Calculated properties

Compound & System & Functional & Remark & Result \\
\hline
gas-phase oxidative addition Mo(CH2CHCH2)Cp(CO) + H2O → MoH(CH2CHCH2)Cp(OH)(CO) & - & PW6B95-D3(BJ)//ωB97X-D3(BJ) & the same calculation in ωB97M-V missed its lab check on transition metals' reaction enthalpies & enthalpy change from reactants to products at 298 K -37.6 kJ mol⁻¹ \\
gas-phase reaction La(OtBu)3 → La(OH)(OtBu)2 + Me2C=CH2 & - & CCSD(T)//PBE0-D3(BJ) & not checked against measurements & reaction enthalpy change, ΔH$_{rxn}$ (298 K) 68.6 kJ mol⁻¹ \\
gas-phase reaction CH3CH(CH3)NCHCHNC(CH2)CH3 → CH3C(CH2)NCHCHNC(CH3)CH3 + H & - & r2SCAN+rVV10//PBE0-D3(BJ) & not checked against measurements & molar enthalpy of reaction at 298 K 285.7 kJ mol⁻¹ \\
the gas-phase oxidative addition PtCl2(CO)2 + N2H4 → Pt(NH2)2Cl2(CO)2 & - & ωB97M-V//ωB97X-D3(BJ) & this method missed its lab check on transition metals' reaction enthalpies & enthalpy change from reactants to products at 298 K 71.7 kJ mol⁻¹; free enthalpy of reaction Δ$_{r}$G at 100 °C and 1 bar 133.7 kJ mol⁻¹; free enthalpy of reaction Δ$_{r}$G at 200 °C and 1 bar 150.0 kJ mol⁻¹; free enthalpy of reaction Δ$_{r}$G at 300 °C and 1 bar 165.9 kJ mol⁻¹; free enthalpy of reaction Δ$_{r}$G at 400 °C and 1 bar 181.5 kJ mol⁻¹ \\
the gas-phase ligand exchange SiH3N(CH3)2 + SiH2I2 → SiH3I + SiH2IN(CH3)2 & - & PBE0-D3(BJ)//ωB97X-D3(BJ) & not checked against measurements & enthalpy change from reactants to products at 298 K -23.6 kJ mol⁻¹ \\
gas-phase reaction PBr3 + H2O → PBr2(OH) + HBr & - & ωB97M-V//PBE0-D3(BJ) & not checked against measurements & reaction enthalpy change, ΔH$_{rxn}$ (298 K) -19.7 kJ mol⁻¹; reaction Gibbs free energy at 298 K and 1 bar -20 kJ mol⁻¹; reaction Gibbs free energy at 500 K and 1 bar -21 kJ mol⁻¹; reaction Gibbs free energy at 700 K and 1 bar -23 kJ mol⁻¹ \\
gas-phase reaction PH3 + NH3 → PH2(NH2) + H2 & - & ωB97M(2)//PBE0-D3(BJ) & not checked against measurements & reaction enthalpy change, ΔH$_{rxn}$ (298 K) 40.0 kJ mol⁻¹ \\
gas-phase reaction Ge2H6 + NH3 → GeH2(GeH3)(NH2) + H2 & - & PBE0-D3(BJ) & not checked against measurements & reaction enthalpy change, ΔH$_{rxn}$ (298 K) 23.3 kJ mol⁻¹; reaction entropy change at 298 K, 1 bar -11 J/(mol K) \\
gas-phase reaction Ga(NEtMe) → Ga(NHMe) + C2H4 & - & CCSD(T)//PBE0-D3(BJ) & not checked against measurements & reaction enthalpy change, ΔH$_{rxn}$ (298 K) 79.2 kJ mol⁻¹ \\
NbI$_{5}$ + HCl → NbClI$_{4}$ + HI (gas-phase protonolysis) & - & CCSD(T)//ωB97X-D3(BJ) & the same calculation in ωB97M-V missed its lab check on transition metals' reaction enthalpies & enthalpy change from reactants to products at 298 K -1.0 kJ mol⁻¹ \\
the gas-phase reaction CoCp(CO)2 + HF → CoF(CO)2 + CpH & - & ωB97M(2)//PBE0-D3(BJ) & not checked against measurements; far from the other functionals; a ground state's spin is unsure & reaction enthalpy change, ΔH$_{rxn}$ (298 K) 305.1 kJ mol⁻¹ \\
gas-phase reaction Ti(OtBu)4 + H2O → Ti(OH)(OtBu)3 + tBuOH & - & ωB97M(2)//PBE0-D3(BJ) & not checked against measurements & reaction enthalpy change, ΔH$_{rxn}$ (298 K) 21.9 kJ mol⁻¹ \\
gas-phase reaction RuCp2 + Si(OH)4 → Ru(OSi(OH)3)Cp + CpH & second reactant: a molecular model of a silanol, in a model with no Si-H; surface modeled: silica & ωB97M-V//ωB97X-D3(BJ) & not checked against measurements; the new group bends back onto the metal, which a surface may not allow & enthalpy change from reactants to products at 298 K 228.1 kJ mol⁻¹; free enthalpy of reaction Δ$_{r}$G at 100 °C and 1 bar 215.6 kJ mol⁻¹; free enthalpy of reaction Δ$_{r}$G at 200 °C and 1 bar 213.0 kJ mol⁻¹; free enthalpy of reaction Δ$_{r}$G at 300 °C and 1 bar 210.5 kJ mol⁻¹; free enthalpy of reaction Δ$_{r}$G at 400 °C and 1 bar 208.3 kJ mol⁻¹ \\
gas-phase oxygen atom transfer reaction RhCl3 + N2O → RhOCl3 + N2 & - & PW6B95-D3(BJ)//ωB97X-D3(BJ) & the same calculation in ωB97M-V missed its lab check on transition metals' reaction enthalpies; a ground state's spin is unsure & enthalpy change from reactants to products at 298 K -88.1 kJ mol⁻¹ \\
the gas-phase reaction TeH(hmds) → Te + SiMe3(NHSiMe3) & hmds: bis(trimethylsilyl)amido & r2SCAN-D4//PBE0-D3(BJ) & not checked against measurements; spin-orbit coupling is treated only roughly & reaction enthalpy change, ΔH$_{rxn}$ (298 K) 44.9 kJ mol⁻¹ \\
gas-phase reaction SiH2Br2 + HF → SiH2FBr + HBr & - & r2SCAN-D4//PBE0-D3(BJ) & - & reaction enthalpy change, ΔH$_{rxn}$ (298 K) -47.7 kJ mol⁻¹ \\